Computed values

Crystal	Case	Method	Remark	Result
a-Si<sub>3</sub>N<sub>4</sub> surface bearing 4.3 NH<sub>2</sub> groups and 4.3 NH groups per nm²	reaction Ru(chd)(CO)3 → RuC9H8O3(NH2)* (in which the surface's Si-N bond parts, with what it took from the surface in brackets; Ru(chd)(CO)3 = tricarbonyl(1,3-cyclohexadiene)ruthenium) at a full inhibitor layer of acetylacetone (enol) (bound by Hacac + NH2* → C5H7O2* + NH3; 3.4 per nm²), less one molecule per cell,, 1.16 nm² cell, gas at 10 Pa	transition-state theory on optB88-vdW//r2SCAN+rVV10	not checked against measurements; a lower path may exist; its edge-sharing tetrahedra may be unusually reactive; one patch of a glass that a learned potential made; the product can fall back, so it assumes a further step that takes 1 s; the slab has a lower form; with estimated vibrations	log10 of the net rate per site in s⁻¹ at 150 °C, ignoring competing reactions -18.2; log10 of the net rate per site in s⁻¹ at 250 °C, ignoring competing reactions -17.8; log10 of the net rate per site in s⁻¹ at 350 °C, ignoring competing reactions -17.5
non-crystalline Al<sub>2</sub>O<sub>3</sub> with 7.2 surface OH groups per square nanometer	reaction Mo(CO)6 → Mo(CO)5* + CO at a full inhibitor layer of pivalic acid (bound by tBuCOOH + OH* → C5H9O2* + H2O; 3.6 per nm²), 1.11 nm² cell, gas at 10 Pa	transition-state theory on ωB97M-V//r2SCAN+rVV10	not checked against measurements; from a constrained structure, not a true saddle; one patch of a glass that a learned potential made; the final products' energy is unknown; the slab has a lower form; with estimated vibrations	log10 of the net rate per site in s⁻¹ at 150 °C, ignoring competing reactions -65.6; log10 of the net rate per site in s⁻¹ at 250 °C, ignoring competing reactions -53.1; log10 of the net rate per site in s⁻¹ at 350 °C, ignoring competing reactions -44.6
amorphous SiO2 with 4.1 OH per nm²	reaction O-H* + Mo(NtBu)2(NMe2)2 → O-Mo(NtBu)2(NMe2)* + HNMe2 (Mo(NtBu)2(NMe2)2 = bis(tert-butylimido)bis(dimethylamido)molybdenum) at a full inhibitor layer of bis(dimethylamino)dimethylsilane (bound by SiMe2(NMe2)2 + H* → SiC4H12N* + C2H7N; 2.1 per nm²), 1.45 nm² cell, gas at 10 Pa	transition-state theory on ωB97M-V//r2SCAN+rVV10	not checked against measurements; from a constrained structure, not a true saddle; one patch of a glass that a learned potential made; the slab has a lower form; with estimated vibrations	log10 of the net rate per site in s⁻¹ at 150 °C, ignoring competing reactions -6.5; log10 of the net rate per site in s⁻¹ at 250 °C, ignoring competing reactions -6.8; log10 of the net rate per site in s⁻¹ at 350 °C, ignoring competing reactions -7.0
non-crystalline HfO<sub>2</sub> with 6.7 surface OH groups per square nanometer	reaction SiMe3(NHSiMe3) → SiMe3* + NHSiMe3* (SiMe3(NHSiMe3) = hexamethyldisilazane), 1.19 nm² cell, gas at 10 Pa	transition-state theory on rev-vdW-DF2//r2SCAN+rVV10	this method missed its lab check on sticking probabilities; a product has no bond to the surface, and might desorb; one patch of a glass that a learned potential made; the product can fall back, so it assumes a further step that takes 1 s; with estimated vibrations	log10 of the net rate per site in s⁻¹ at 150 °C, ignoring competing reactions -9.8; log10 of the net rate per site in s⁻¹ at 250 °C, ignoring competing reactions -10.3; log10 of the net rate per site in s⁻¹ at 350 °C, ignoring competing reactions -11.3; log10 of the net rate per site in s⁻¹ at 450 °C, ignoring competing reactions -12.0
clean Ru(0001)	reaction [CH3O3S]* + Hf(NMe2)4 → NMe2* + [CH3O3S]Hf(NMe2)3* (Hf(NMe2)4 = tetrakis(dimethylamido)hafnium) at a full inhibitor layer of methanesulfonic acid (bound by MeSO3H → CH3SO3* + ½ H2; 5.7 per nm²), 1.57 nm² cell, gas at 10 Pa	transition-state theory on rev-vdW-DF2//r2SCAN+rVV10	not checked against measurements; a surface atom is drawn up, over an unknown barrier; from a constrained structure, not a true saddle; includes a rearrangement of the surface; the final products' energy is unknown; with estimated vibrations	log10 of the net rate per site in s⁻¹ at 150 °C, ignoring competing reactions -61.7; log10 of the net rate per site in s⁻¹ at 250 °C, ignoring competing reactions -51.2; log10 of the net rate per site in s⁻¹ at 350 °C, ignoring competing reactions -44.0
clean Mo(110)	reaction Mo(NtBu)2(NMe2)2 → Mo(NtBu)2(NMe2)* + NMe2* (Mo(NtBu)2(NMe2)2 = bis(tert-butylimido)bis(dimethylamido)molybdenum) at a full inhibitor layer of 3-hexyne (bound by hexyne → C6H9* + ½ H2; 3.3 per nm²), 1.54 nm² cell, gas at 10 Pa	transition-state theory on rev-vdW-DF2//r2SCAN+rVV10	not checked against measurements; from a constrained structure, not a true saddle; its electronic state is in doubt; the final products' energy is unknown; with estimated vibrations	log10 of the net rate per site in s⁻¹ at 150 °C, ignoring competing reactions -46.3; log10 of the net rate per site in s⁻¹ at 250 °C, ignoring competing reactions -38.9; log10 of the net rate per site in s⁻¹ at 350 °C, ignoring competing reactions -33.8
clean (100) surface of TiN	reaction Mo(MeCp)(CO)2(NO) → O* + C8H7MoNO2* (Mo(MeCp)(CO)2(NO) = dicarbonyl(methylcyclopentadienyl)(nitrosyl)molybdenum) at a full inhibitor layer of bis(dimethylamino)dimethylsilane (bound by SiMe2(NMe2)2 → SiC4H12N* + C2H6N*; 1.1 per nm²), 1.78 nm² cell, gas at 10 Pa	transition-state theory on rev-vdW-DF2//r2SCAN+rVV10	not checked against measurements; from a constrained structure, not a true saddle; its electronic state is in doubt; the rate leaves out the wait in a deeper state, so may be far too fast; the top may be a constrained point on the way into the layer; with estimated vibrations	log10 of the net rate per site in s⁻¹ at 150 °C, ignoring competing reactions -3.1; log10 of the net rate per site in s⁻¹ at 250 °C, ignoring competing reactions -3.1; log10 of the net rate per site in s⁻¹ at 350 °C, ignoring competing reactions -3.0
clean W(110)	reaction Mo(C6H6)2 → C12H11Mo* + H* (by C-H scission) at a full inhibitor layer of butanethiol (bound by BuSH → C4H9* + S* + ½ H2; 2.7 per nm²), less one molecule per cell,, 1.48 nm² cell, gas at 10 Pa	transition-state theory on rev-vdW-DF2//r2SCAN+rVV10	not checked against measurements; a by-product's leaving isn't counted; a higher saddle may lie on the way; a spectator ligand has slipped on or left its metal; a structure isn't fully relaxed; an unconfirmed saddle; assumes that the H is carried off; other bonds change too; the inhibitors move aside, over an unknown barrier; with estimated vibrations	log10 of the net rate per site in s⁻¹ at 150 °C, ignoring competing reactions 4.2; log10 of the net rate per site in s⁻¹ at 250 °C, ignoring competing reactions 4.2; log10 of the net rate per site in s⁻¹ at 350 °C, ignoring competing reactions 4.1
bare Cu(110)	reaction [C4H9S]* + Hf(NMe2)4 → NMe2* + [C4H9S]Hf(NMe2)3 (Hf(NMe2)4 = tetrakis(dimethylamido)hafnium) at a full inhibitor layer of butanethiol (bound by BuSH → C4H9S* + ½ H2; 5.6 per nm²), 1.08 nm² cell, gas at 10 Pa	transition-state theory on rev-vdW-DF2//r2SCAN+rVV10	not checked against measurements; a structure isn't fully relaxed; a surface atom is drawn up, over an unknown barrier; an inhibitor lifts off the surface, over an unknown barrier; from a constrained structure, not a true saddle; includes a rearrangement of the surface; the final products' energy is unknown; the top may be a constrained point on the way into the layer; with estimated vibrations	log10 of the net rate per site in s⁻¹ at 150 °C, ignoring competing reactions -30.3; log10 of the net rate per site in s⁻¹ at 250 °C, ignoring competing reactions -25.6; log10 of the net rate per site in s⁻¹ at 350 °C, ignoring competing reactions -22.3
clean Co(0001)	reaction Hf(NMe2)4 → Hf(NMe2)3* + NMe2* (Hf(NMe2)4 = tetrakis(dimethylamido)hafnium) at a full inhibitor layer of acetylacetone (enol) (bound by Hacac → C5H7O2* + ½ H2; 2.7 per nm²), less one molecule per cell,, 1.47 nm² cell, gas at 10 Pa	transition-state theory on optB88-vdW//r2SCAN+rVV10	not checked against measurements; an unconfirmed saddle; the inhibitors move aside, over an unknown barrier; the product can fall back, so it assumes a further step that takes 1 s; with estimated vibrations	log10 of the net rate per site in s⁻¹ at 150 °C, ignoring competing reactions -8.1; log10 of the net rate per site in s⁻¹ at 250 °C, ignoring competing reactions -10.1; log10 of the net rate per site in s⁻¹ at 350 °C, ignoring competing reactions -11.4
a-Si<sub>2</sub>N<sub>2</sub>O with NH<sub>2</sub>, OH and NH surface densities of 1.7, 3.4 and 3.4 nm⁻²	reaction N-H* + SiHCl3 → N-SiHCl2* + HCl, 1.18 nm² cell, gas at 10 Pa	transition-state theory on ωB97M-V//r2SCAN+rVV10	r2SCAN+rVV10 missed its lab check on sticking probabilities; includes a surface proton's move; its edge-sharing tetrahedra may be unusually reactive; one patch of a glass that a learned potential made; the product isn't quite the equation's; the slab has a lower form; with estimated vibrations	log10 of the net rate per site in s⁻¹ at 150 °C, ignoring competing reactions -0.9; log10 of the net rate per site in s⁻¹ at 250 °C, ignoring competing reactions -0.8; log10 of the net rate per site in s⁻¹ at 350 °C, ignoring competing reactions -0.8; log10 of the net rate per site in s⁻¹ at 450 °C, ignoring competing reactions -0.7